First-principles data

- InAlAsSb (space group R3m), using the InAlPSb cell parameters: DFT-PBE calculated energy gap 0.00 eV
- VSn3S8 (space group P2/m): DFT (LDA) DOS within ~0.4 eV of E_F 0.348 states/eV per atom, spin polarization near E_F 37.34 %, largest on-site spin moment 0.692 μ_B
- BaPbTi2O6 (space group P4mm): DFT-PBE formation enthalpy -2.67 eV/atom
- Hf3TiSSe7, 2D form: DFT-PBEsol electron affinity χ 5.29 eV
- Cd6MgSeTe6 (space group Cm): MS2 calculated lowest direct bandgap 1.090 eV
- WMo3N4 (space group P63mc), at 7.5 GPa: AM05 calculated energy gap 0.00 eV
- Bi2InSbTe6, sheet: DFT-PBEsol (remark: doubtful) ionisation energy 5.37 eV
- Co3Ni2Si10 (space group I4/mmm), -0.8% biaxial strain in the (110) plane: MACE-MPA-0 (machine-learned potential) mean atomic volume 13.0 Å^3/atom
- K2PtC2 (space group P-3m1): DFT-r2SCAN mean atomic volume 23.8 Å^3/atom
- Hf3SiO8 (space group P2/m), at 10 GPa: DFT-r2SCAN mean atomic volume 10.8 Å^3/atom
- FeNiB2 (space group P2_1/c): DFT-PBEsol formation enthalpy -0.41 eV/atom
- Na2In2GeS6 (space group Cc), [100] axis strained uniaxially by +1.5%: DFT-PBE strain energy 0.321 meV atom⁻¹, axial stress under uniaxial loading (tensile positive) 0.301 GPa
- CsKFe4As4 (space group Cmmm): MACE-MPA-0 (machine-learned potential) Hill shear modulus 27.40 GPa, isotropic Young's modulus in the Voigt–Reuss–Hill (VRH) scheme 71.02 GPa, Poisson's ratio (Voigt–Reuss–Hill average) 0.296, speed of sound (longitudinal, polycrystalline) 4.149 km/s, speed of sound (shear waves, polycrystal) 2.233 km/s, θ_D from the mean sound velocity 269.0 K
- Co3NiSi8 (space group Pm-3m): DFT-r2SCAN DOS within ~0.4 eV of E_F 0.287 states/eV per atom
- Li3Al2Sb2 (space group C2/m): LAK (remark: doubtful: it includes the strain energy of another functional's geometry) formation enthalpy -0.02 eV/atom
- Ru2RhCo (space group Pmm2): PET-OMat-S (machine-learned potential) Hill shear modulus 131.1 GPa, isotropic Young's modulus in the Voigt–Reuss–Hill (VRH) scheme 330.9 GPa, Poisson's ratio (Voigt–Reuss–Hill average) 0.262, speed of sound (longitudinal, polycrystalline) 5.941 km/s, speed of sound (shear waves, polycrystal) 3.375 km/s, θ_D from the mean sound velocity 473.5 K
- VNbO5 (space group Pm), -0.8% (001) biaxial strain: PET-OMat-S+D3(BJ) (machine-learned potential) strain energy 1.460 meV atom⁻¹, ⟨σ_∥⟩ (tension positive) -2.309 GPa
- Hf3MoN2 (space group Cc), on the lattice of Hf3ZrN2: r2SCAN+D3(BJ)-ATM DOS within ~0.4 eV of E_F 0.467 states/eV per atom
- Sr2RhO4 (space group I4/mmm): PET-OMat-S (machine-learned potential) mean atomic volume 14.0 Å^3/atom
- BaSrZrTiO6 (space group P4/n): DFT-PBEsol relative energy vs. I-4 ordering -3.249 meV atom⁻¹
- Bi2Te3, 2D form: DFT-r2SCAN calculated lowest direct bandgap 1.481 eV
- ZnSiO3 (space group Ibam): HSE06@PBE calculated energy gap 5.30 eV
- ZnO (space group P42/mnm): DFT-PBE (remark: doubtful) static dielectric constant 10.3; vs measured: ZnO (P63mc): static permittivity = 8.5 (300 K)
- AgAu2 (space group Immm), -4.5% (001) biaxial strain: TPSS DOS within ~0.2 eV of E_F 0.286 states/eV per atom